compound & system & functional & remark & result \\
\hline
hydroxylated rutile SnO2(110), with 4.7 terminal OH and 4.7 bridging OH per nm² & ordered monolayer of the aminosilane C10H17NSi (O-H* + R-SiMe2(NMe2) → O-SiMe2R* + HNMe2, R = phenyl) & rev-vdW-DF2 & this kind of calculation missed its lab check; sensitive to the slab's thickness & packing density with the lowest energy per molecule (out of 2.33 and 3.11) 2.33 molecules/nm² \\
bare tetragonal SrTiO3(001), TiO2-ended & ordered monolayer of the amine C18H39N (R-NH2 → RNH2*, R = octadecyl) & r2SCAN+rVV10 on rev-vdW-DF2 geometries & this kind of calculation missed its lab check & packing density with the lowest energy per molecule (out of 3.3 and 4.95) 3.30 molecules/nm² \\
clean copper (110) surface & ordered monolayer of the amine C4H11N (R-NH2 → RNH2*, R = butyl) & r2SCAN+rVV10 on rev-vdW-DF2 geometries & this kind of calculation missed its lab check & packing density with the lowest energy per molecule (out of 3.72, 4.46 and 5.58) 3.72 molecules/nm² \\
wurtzite ZnO, clean (10$\bar{1}$0) surface & ordered monolayer of the thiol C11H24S (R-SH → RS* + H*, R = undecyl, H* on a surface anion) & BEEF-vdW on rev-vdW-DF2 geometries & this kind of calculation missed its lab check & packing density with the lowest energy per molecule (out of 2.98, 3.98 and 4.47) 2.98 molecules/nm² \\
adsorbate-free ZrN(100) & ordered monolayer of the thiol C12H26S (R-SH → RS* + ½ H2, R = dodecyl) & optB88-vdW on rev-vdW-DF2 geometries & this kind of calculation missed its lab check & packing density with the lowest energy per molecule (out of 3.18, 3.82 and 4.77) 3.82 molecules/nm² \\
clean tantalum (110) surface & ordered monolayer of the phosphonic acid C8H19O3P (R-PO(OH)2 → RPO3* + H2, R = octyl) & r2SCAN+rVV10 on rev-vdW-DF2 geometries & this kind of calculation missed its lab check & packing density with the lowest energy per molecule (out of 3.72, 4.35 and 5.21) 3.72 molecules/nm² \\
clean cobalt (0001) surface & ordered monolayer of the carboxylic acid C19H38O2 (R-COOH → RCOO* + ½ H2, R = octadecyl) & optB88-vdW on rev-vdW-DF2 geometries & this kind of calculation missed its lab check & packing density with the lowest energy per molecule (out of 3.81, 4.76 and 5.44) 5.44 molecules/nm² \\
bare NiAl(110) & ordered monolayer of the amine C18H39N (R-NH2 → RNH2*, R = octadecyl) & rev-vdW-DF2 & this kind of calculation missed its lab check & packing density with the lowest energy per molecule (out of 3.46 and 4.33) 4.33 molecules/nm² \\
bare Ag(111) & ordered monolayer of the alkyne C10H18 (R-C≡CH → RCC* + ½ H2, R = octyl) & BEEF-vdW on rev-vdW-DF2 geometries & this kind of calculation missed its lab check & packing density with the lowest energy per molecule (out of 3.97, 4.63 and 5.56) 5.56 molecules/nm² \\
bare β-Ga$_2$O$_3$(010) & ordered monolayer of the amine C6H7N (R-NH2 → RNH2*, R = phenyl) & BEEF-vdW on rev-vdW-DF2 geometries & this kind of calculation missed its lab check & packing density with the lowest energy per molecule (out of 1.46, 2.91 and 4.37) 1.46 molecules/nm² \\
clean titanium (0001) surface & ordered monolayer of the phosphonic acid C8H19O3P (R-PO(OH)2 → RPO3H* + ½ H2, R = octyl) & rev-vdW-DF2 & this kind of calculation missed its lab check; r2SCAN+rVV10's magnetism here may be an artefact; at one density or more, without spin, though the layer may be magnetic; at one density or more, a packing with broken molecules is lower, so the layer may not last; at one density or more, a packing that reacted further is lower, so the layer may not last & packing density with the lowest energy per molecule (out of 3.37, 3.85 and 4.49) 3.37 molecules/nm² \\
bare Rh(111) & ordered monolayer of the thiol C11H24S (R-SH → RS* + ½ H2, R = undecyl) & optB88-vdW on rev-vdW-DF2 geometries & this kind of calculation missed its lab check & packing density with the lowest energy per molecule (out of 4.02, 4.6 and 5.36) 4.02 molecules/nm² \\
(0001)-oriented β-Si$_3$N$_4$ functionalized with OH (6.0 nm⁻²) and NH (6.0 nm⁻²) & ordered monolayer of the silanetriol C11H27NO3Si (O-H* + R-Si(OH)3 → O-Si(OH)2R* + H2O, R = 11-aminoundecyl) & optB88-vdW on rev-vdW-DF2 geometries & this kind of calculation missed its lab check; the silanes aren't cross-linked & packing density with the lowest energy per molecule (out of 2 and 4) 2.00 molecules/nm² \\
adsorbate-free TiN(100) & ordered monolayer of the thiol C7H8S (R-SH → RS* + ½ H2, R = benzyl) & optB88-vdW on rev-vdW-DF2 geometries & this kind of calculation missed its lab check & packing density with the lowest energy per molecule (out of 3.2, 3.74 and 4.48) 3.74 molecules/nm² \\
bare CoSi2(111), ending in a Si-Co-Si trilayer & ordered monolayer of the amine C10H6F17N (R-NH2 → RNH2*, R = 1H,1H,2H,2H-perfluorodecyl) & r2SCAN+rVV10 on rev-vdW-DF2 geometries & this kind of calculation missed its lab check & packing density with the lowest energy per molecule (out of 2.34, 2.73 and 3.28) 2.34 molecules/nm² \\
clean nickel (111) surface & ordered monolayer of the thiol C11H24S (R-SH → RS* + ½ H2, R = undecyl) & optB88-vdW on rev-vdW-DF2 geometries & this kind of calculation missed its lab check & packing density with the lowest energy per molecule (out of 3.85, 4.81 and 5.5) 5.50 molecules/nm² \\
clean ruthenium (0001) surface & ordered monolayer of the phosphonic acid C10H6F17O3P (R-PO(OH)2 → RPO3H* + ½ H2, R = 1H,1H,2H,2H-perfluorodecyl) & BEEF-vdW on rev-vdW-DF2 geometries & this kind of calculation missed its lab check & packing density with the lowest energy per molecule (out of 2.27, 2.65 and 3.17) 3.17 molecules/nm² \\
bare Au(111) & ordered monolayer of the sulfonic acid C8H18O3S (R-SO3H → RSO3* + ½ H2, R = octyl) & BEEF-vdW on rev-vdW-DF2 geometries & this kind of calculation missed its lab check; without the herringbone reconstruction & packing density with the lowest energy per molecule (out of 3.43, 3.92 and 4.58) 4.58 molecules/nm² \\
hydroxylated monoclinic ZrO2(-111), with 4.5 bridging OH per nm² & ordered monolayer of the silanetriol C6H8O3Si (O-H* + R-Si(OH)3 → O-Si(OH)2R* + H2O, R = phenyl) & r2SCAN+rVV10 on rev-vdW-DF2 geometries & this kind of calculation missed its lab check; the silanes aren't cross-linked; at one density or more, includes a rearrangement of the surface; at one density or more, protons moved, so the layer isn't quite the equation's product & packing density with the lowest energy per molecule (out of 2.25 and 4.51) 2.25 molecules/nm² \\
H-passivated Si(110) surface with one H per top-layer Si & ordered monolayer of the alkyne C8H6 (Si-H* + R-C≡CH → Si-CH=CHR*, R = phenyl) & optB88-vdW on rev-vdW-DF2 geometries & this kind of calculation missed its lab check & packing density with the lowest energy per molecule (out of 3.19 and 4.79) 4.79 molecules/nm² \\
clean aluminum (111) surface & ordered monolayer of the phosphonic acid C8H19O3P (R-PO(OH)2 → RPO3H* + ½ H2, R = octyl) & optB88-vdW on rev-vdW-DF2 geometries & this kind of calculation missed its lab check & packing density with the lowest energy per molecule (out of 3.63, 4.15 and 4.84) 3.63 molecules/nm² \\
bare θ-TaN(0001), Ta termination & ordered monolayer of the carboxylic acid C7H6O2 (R-COOH → RCOO* + ½ H2, R = phenyl) & optB88-vdW on rev-vdW-DF2 geometries & this kind of calculation missed its lab check; at one density or more, a carboxylate has bent over, and binds through its carbon too; at one density or more, a packing with broken molecules is lower, so the layer may not last; at one density or more, a ring has leant over, and binds through its carbons & packing density with the lowest energy per molecule (out of 3.36, 3.84 and 4.48) 3.84 molecules/nm² \\
bare rutile TiO2(110) & ordered monolayer of the thiol C6H5F9S (R-SH → RS* + H*, R = 1H,1H,2H,2H-perfluorohexyl, H* on a surface anion) & rev-vdW-DF2 & this kind of calculation missed its lab check; sensitive to the slab's thickness; at one density or more, protons moved, so the layer isn't quite the equation's product & packing density with the lowest energy per molecule (out of 2.09, 2.61 and 3.49) 2.09 molecules/nm² \\